orthorhombic AlInZnZr (Pmmm, No. 47) by HSE12s -> average DOS within approximately ±0.2 eV of the Fermi level 0.225 states/eV per atom, average band velocity magnitude at EF 9.218 10⁵ m/s
tetragonal vanadium oxyphosphate (VPO5) (P4/nmm, No. 129) by r2SCAN+D3(BJ) (remark: doubtful: two programs disagree under rVV10) -> softest optical mode frequency at q = 0 (negative if unstable) -29.11 cm-1
rhombohedral V2Ta2C3 (R3m, No. 160), at the lattice parameters of Ta2Nb2C3 by DFT-HSE06 -> average DOS within approximately ±0.2 eV of the Fermi level 0.256 states/eV per atom
tetragonal Be2GeSiP4 (I-4, No. 82) by DFT-HSE06 -> calculated bandgap 1.55 eV
tetragonal SnCd2GeAs4 (I-4, No. 82) by PET-OMAD-S (machine-learned potential) -> volume 26.5 A^3/atom
tetragonal Ga2RhRu (P4/mmm, No. 123) by vdW-DF3-opt1 -> E_f -0.51 eV/atom
BeAl2Te3Se (P1), +3% uniaxial strain along [100], other dimensions held by HISS -> calculated bandgap 2.75 eV
Mg2AuGaSe4 (I-42m) by PET-OMat-S+D3(BJ) (machine-learned potential) -> second-order elastic constant C44 19.55 GPa, Poisson's ratio (Hill) 0.367, polycrystalline P-wave velocity 3.871 km s⁻¹, aggregate shear-wave velocity VS 1.776 km s⁻¹, Debye characteristic temperature from elastic data 203.6 K